## cubic Ni3Si (trinickel silicide) (Pm-3m), diffusion of interstitial silver
r2SCAN results
Bader charge of Ag in the lowest-energy configuration: -0.12 e
m_Ag, lowest-energy state: 0 μ_B
relaxation volume in the lowest-energy state: 25.6 Å^3
shortest Ag-Ni distance in the lowest-energy state: 2.54 Å
shortest Ag-Si distance in the lowest-energy state: 2.62 Å

## an extra Ag atom in hydrogenated amorphous silicon carbonitride (SiCN:H) with 21% H, charge 0, mean over cells' lowest sites
r2SCAN results
remark: the glass is a bond-switching model; charge or spin leaves the guest in some cells; the guest binds to a flaw of the glass in some cells
Q_B(Ag): 0.15 e
total magnetisation: 1 μ_B

## Ag atom inserted into amorphous HfO2, q = 0 e, averaged over the simulation cells
r2SCAN results
remark: a learned potential made the glass; charge or spin leaves the guest in some cells
q_Bader(Ag) at the migration saddle: 0.34 e
net spin moment at the transition state of migration: 1 μ_B
NN distance of Ag (migration transition state, TS): 2.16 Å
E_strain(TS) of the amorphous host, migration: 2.63 eV

## cubic Mo (molybdenum) (Im-3m), cleavage along a (100) plane doped with Ag at Mo sites, Ag at the cleaved surface after relaxation, Ag areal density 2.52 nm⁻², i.e. 1 per 4 in-plane primitive cells, uncharged cell, interlayer spacing 1.58 Å at the cut
r2SCAN results
remark: r2SCAN probably overstates the clean faces' magnetism
net Bader charge of silver: -0.42 e
d_min(Ag-Mo): 2.834 Å
Ag height above the topmost host atom: 0.38 Å

## added Ag atom in a-SiCN:H (H content 39 at.%), net charge 0, mean of per-cell minimum-energy sites
r2SCAN results
remark: the glass is a bond-switching model
Q_B(Ag): 0.07 e
total magnetisation: 1 μ_B

## orthorhombic Ni2Si (dinickel silicide) (Pnma), diffusion of interstitial silver, c > a > b
r2SCAN results
Q_B(Ag, TS) from Bader charge analysis: -0.34 e
transition-state silver magnetic moment: 0 μ_B
defect relaxation volume in the saddle-point configuration: 27.5 Å^3
shortest Ag–Si separation in the transition-state geometry: 2.23 Å
shortest Ag–Ni separation in the transition-state geometry: 2.29 Å

## an extra Ag atom in hydrogenated amorphous carbon (a-C:H) with 36% H, charge 0, mean over cells
r2SCAN results
remark: the glass is a bond-switching model; charge or spin leaves the guest in some cells
Bader charge of Ag in the initial-state minimum before the hop: 0.28 e
total spin moment at the initial state (IS) of the hop: 1 μ_B
minimum Ag–neighbour separation at the beginning of the migration path: 1.88 Å
initial-state strain energy of the glass matrix for migration: 2.40 eV

## additional Ag atom in organosilicate glass (SiCOH) containing one CH3 group for every three Si, q = 0 e, averaged over the simulation cells
r2SCAN results
remark: the glass is a bond-switching model
q_Bader(Ag) at the migration saddle: 0.10 e
net spin moment at the transition state of migration: 1 μ_B
NN distance of Ag (migration transition state, TS): 2.44 Å
E_strain(TS) of the amorphous host, migration: 0.18 eV

## hexagonal Ti2AlN (P63/mmc), diffusion of interstitial silver
r2SCAN results
Bader charge of Ag in the lowest-energy configuration: -2.67 e
m_Ag, lowest-energy state: 0 μ_B
relaxation volume in the lowest-energy state: 16.2 Å^3
shortest Ag-Al distance in the lowest-energy state: 2.28 Å
shortest Ag-Ti distance in the lowest-energy state: 2.82 Å

## an extra Ag atom in borosilicate glass with four B to 15 Si, charge +1, mean over cells
r2SCAN results
remark: the glass is a bond-switching model
Bader charge of Ag in the initial-state minimum before the hop: 0.78 e
total spin moment at the initial state (IS) of the hop: 0.0 μ_B
minimum Ag–neighbour separation at the beginning of the migration path: 2.45 Å
initial-state strain energy of the glass matrix for migration: 0.38 eV

## Ag atom inserted into amorphous AlN, net charge 0, mean of per-cell minimum-energy sites
r2SCAN results
remark: a learned potential made the glass; charge or spin leaves the guest in some cells
Q_B(Ag): -0.08 e
total magnetisation: 1 μ_B